Simulation summary

formula, space group, system, functional, result
TaPt2, Immm, +1.2% shear deformation between [100] and [010], TM, density of states within about 0.2 eV of the Fermi energy 0.512 states/eV per atom; ⟨v_F⟩ 6.159 10⁵ m/s; E(ε) − E(0) 1.186 meV per atom; shearing stress 2.033 GPa
B2 VRu, Pm-3m, +3% (110) biaxial strain, r2SCAN+rVV10, density of states within about 0.2 eV of the Fermi energy 1.650 states/eV per atom; ⟨v_F⟩ 2.967 10⁵ m/s; E(ε) − E(0) 26.88 meV per atom; mean in-plane stress σ_∥ (positive = tensile) 10.26 GPa
MgYAlSi2, P3m1, -, vdW-DF3-opt1, density of states within about 0.2 eV of the Fermi energy 0.186 states/eV per atom
hcp Ag, P63/mmc, +1.5% shear strain between [11-20] and [0001], HSE06, density of states within about 0.2 eV of the Fermi energy 0.251 states/eV per atom; ⟨v_F⟩ 14.53 10⁵ m/s; E(ε) − E(0) 0.057 meV per atom; shearing stress 0.231 GPa
Ag2SnSTe2, P3m1, -, r2SCAN+SOC, density of states within about 0.2 eV of the Fermi energy 0.574 states/eV per atom
AgAl, Pmma, -, HSE06, density of states within about 0.2 eV of the Fermi energy 0.141 states/eV per atom
LaFeGe3, I4mm, "-2.25% biaxial strain in the (001) plane, other dimensions held", r2SCAN+SOC, density of states within about 0.2 eV of the Fermi energy 0.453 states/eV per atom; E(ε) − E(0) 15.38 meV per atom; mean in-plane stress σ_∥ (positive = tensile) -6.207 GPa
BaPd2Au4, I4/mmm, -, r2SCAN+SOC, density of states within about 0.2 eV of the Fermi energy 0.356 states/eV per atom
B1 CdO, -, -0.8% (001) biaxial strain, TM, density of states within about 0.2 eV of the Fermi energy 0.200 states/eV per atom; ⟨v_F⟩ 2.152 10⁵ m/s; E(ε) − E(0) 1.429 meV per atom; mean in-plane stress σ_∥ (positive = tensile) -2.079 GPa
PtLiAgSb, F-43m, -, vdW-DF3-opt2, density of states within about 0.2 eV of the Fermi energy 0.291 states/eV per atom; ⟨v_F⟩ 8.319 10⁵ m/s
VCuAl, I4mm, using the TaCuAl cell parameters, r²SCAN, "density of states within about 0.2 eV of the Fermi energy 0.618 states/eV per atom; ⟨v_F⟩ 3.103 10⁵ m/s; orientationally averaged unscreened plasma frequency 3.432 eV; ħω_p,ab 4.016 eV; mean ρ_0 × λ over crystal directions 13.90 10⁻¹⁶ Ω m²; ρλ perpendicular to the c-axis 10.10 10⁻¹⁶ Ω m²"
BAl3N2As2, P3m1, -, rMS-RPBEl, density of states within about 0.2 eV of the Fermi energy 0.232 states/eV per atom
SrTi2Pt2, I4/mmm, using the SrZr2Pt2 cell parameters, HSE06, density of states within about 0.2 eV of the Fermi energy 0.587 states/eV per atom
Ti2NbAl2, Amm2, -, MS-PBEl, density of states within about 0.2 eV of the Fermi energy 0.820 states/eV per atom
WCo, Pmma, +1.5% (001) biaxial strain, TASK, density of states within about 0.2 eV of the Fermi energy 0.814 states/eV per atom; ⟨v_F⟩ 3.979 10⁵ m/s
Ti3Mo2, R-3m, -, r2SCAN+SOC, density of states within about 0.2 eV of the Fermi energy 1.179 states/eV per atom